Crystal  Case  Functional  Remark  Result
interstitial O in a stack of amorphous Al2O3 between W(110) electrodes with 6.2 more O per nm²  8.6 Å from the electrode's outer plane at interface 1, in the amorphous Al2O3, 8.8×10¹³ per cm²  DFT-r2SCAN  one site in one model  charge state at the electrode Fermi level -2 e; electron transfer to the electrode from the defect (QTAIM/Bader), number of electrons -0.94; Bader charge on O -1.70 e; d_min of the O atom (bond to Al) 1.77 Å
an O vacancy in a stack of monoclinic HfO2(010) between TiN(001) electrodes  9.9 Å from the electrode's outer plane at interface 1, in the monoclinic HfO2, at a site bonded to 3 Hf, 9.4×10¹³ per cm²  LAK  one site in one model  charge state at the electrode Fermi level 0.00 e; electron transfer to the electrode from the defect (QTAIM/Bader), number of electrons -0.01